Ag8Cu8Zn8Sn7OsSe32 (I-4) by r²SCAN+rVV10 → average volume per atom 24.0 Å3/atom
Sb2AsSe2 (C2/m) by hybrid DFT (HSE06) → calculated E_g 0.32 eV
Ta4Fe3 (P6/mmm) by r²SCAN+rVV10 → shear modulus μ 110 GPa, Young's modulus of elasticity 280 GPa
Li2CeN2 (P-3m1) by hybrid DFT (HSE06) → formation energy -0.96 eV per atom